DFT results

Q: What does optB88-vdW//rev-vdW-DF2 give for the reaction ScCp2Cl* → ScCpCl* + (Cp)* on Al/Sc-terminated Al3Sc(111) precovered with 15.3 Al per nm² (2.03 nm² cell) (remark: the same calculation in rev-vdW-DF2 missed its lab check on clean surfaces' barriers; the surface itself rearranges; the layer rearranges into a higher form than its reference, and a lower one may exist; only an estimate, as no saddle converged; DFT didn't follow the whole path)?
A: The activation barrier from the adsorbed reactant is 1.19 eV and the energy of the transition state relative to the gas-phase reactant is -0.73 eV.

Task: estimate the RPBE//rev-vdW-DF2 result for the dissociation of adsorbed CH3C(CH2)(CH3)NH2 into adsorbed CH3C(CH)(CH3)NH2 and H on Co(0001).
Answer: activation barrier from the adsorbed reactant 0.52 eV